Simulation summary

Calculations on a shorted MIM capacitor with a wurtzite Al<sub>0.67</sub>Sc<sub>0.33</sub>N(0001) dielectric and Pt(111) electrodes (8 cation planes thick, ordered alloy with zigzag chains of the rarer cation, fcc Pt strained to fit the film, abrupt single-domain model, with Nb in place of the metal of the electrode's first plane at its top interface, polarized toward the top interface, at the interface that the polarization points away from) with r²SCAN+rVV10 (remark: not checked against measurements; an electrode reconstructed) yield a number of contacts from film N to electrode Pt, normalized by interface area of 10.9 per nm², a min. contact length (film N to electrode Pt) of 2.09 Å, an average N(film)–Pt(electrode) contact distance of 2.12 Å, a number of contacts from film Sc to electrode Pt, normalized by interface area of 14.5 per nm², a min. contact length (film Sc to electrode Pt) of 2.66 Å and an average Sc(film)–Pt(electrode) contact distance of 3.31 Å.